Computed values

LaNiSn2 (Cmcm), r2SCAN structure, axes a < c < b | DFT-PBEsol | product ρλ of resistivity and mean free path (constant mean free path, along a): 16.5 ×10⁻¹⁶ Ω m² | product ρλ of resistivity and mean free path (constant mean free path, along b): 23.8 ×10⁻¹⁶ Ω m² | product ρλ of resistivity and mean free path (constant mean free path, along c): 15.7 ×10⁻¹⁶ Ω m² | product ρλ of resistivity and mean free path (constant mean free path, from the conductivity's mean over directions): 18.1 ×10⁻¹⁶ Ω m²
amorphous In-Ga-Zn-O (In:Ga:Zn = 1:3:6), O atom (bonded to 1 Ga and 2 Zn; 2.73 Å from the defect) at an O vacancy holding one H (charge -1; as H on metal; the missing O was bonded to 1 Ga and 3 Zn; nearest metals Ga at 1.8 Å, Zn at 1.9 Å, Zn at 2.2 Å, Zn at 2.6 Å and Zn at 3.3 Å) | LAK on r²SCAN geometries (remark: such values missed their lab check; a learned potential made the glass; metals trap two of the electrons, and in HSE06 such forms are almost never as stable as charge +1) | quadrupole coupling C_Q of ¹⁷O: 4.29 MHz
3R-MoS2, Sn_Mo defect | DD-RSH-CAM | transition level above valence band (0/-1): 0.26 eV | transition level below conduction band (0/-1): 1.12 eV | transition level above valence band (-1/-2): 0.80 eV | transition level below conduction band (-1/-2): 0.58 eV
dissociative electron attachment to gas-phase WSCl3 yielding S⁻ and WCl3 | PBE0-D3(BJ)//ωB97X-D3(BJ) (remark: not checked against measurements) | thermochemical threshold energy at 0 K: 2.83 eV